With RPBE, we obtain for TaNbN (P1) (remark: doubtful: it includes the strain energy of another functional's geometry) a ΔH_mix relative to Nb2N (P-31m) and Ta2N (P-31m) of -5.034 meV per atom.